According to HSE06 hybrid DFT, a copper substitutional on zirconium in monoclinic ZrO2 (P21/c) (charge 0, spin 1/2, about C1 symmetry, nucleus: Zr with 7 O at 2.04 to 2.27 Å, 4.74 Å from the atom with the most spin) (remark: hardly checked against measurements for such a metal; the isotropic part lacks core polarization) has an axial hyperfine parameter b of ⁹¹Zr (defined by A∥ = a + 2b) of -0.66 MHz.